compound & system & functional & remark & lg(k$_{f}$/s⁻¹) at 200 °C, site-normalised, unit coverages & lg(k$_{f}$/s⁻¹) at 300 °C, site-normalised, unit coverages & lg(k$_{f}$/s⁻¹) at 400 °C, site-normalised, unit coverages \\
\hline
the reaction Ru(CH2CHCH2)2(cod)* + O* → Ru(CH2CHCH2)(CH2CCH2)(cod)* + OH* on Ru(0001) & cod: 1,5-cyclooctadiene & harmonic transition-state theory on optB88-vdW//rev-vdW-DF2 & the same calculation in rev-vdW-DF2 missed its lab check on barriers & -0.8 & 1.6 & 3.3 \\